Calculated properties

Calculations on an Al-on-In substitution (Al_In) (4-fold site) in In₂Te₃ [P1] (substituted fraction x = 1/14) with LDA (remark: doubtful: it includes the strain energy of another functional's geometry) yield a substitution energy of -0.36 eV.
With HISS, we obtain for I substituting for Se in NpSbSe [P4/nmm] (1 in 8) a net spin moment of the cell of 31.55 μB and a largest spin moment on one atom of 3.781 μB.
Calculations on a neutral P vacancy (4-fold site) in SrP4 [P21/c] (30-atom cell, P-rich) with PET-OMat-S+D3(BJ) (machine-learned potential) yield a formation energy of 1.02 eV.
With r2SCAN, we obtain for a TiW₂Mn(1 1 0) slab [F4̄3m] (8.6 Å thick) (remark: doubtful) a surface energy of 2.63 J/m2.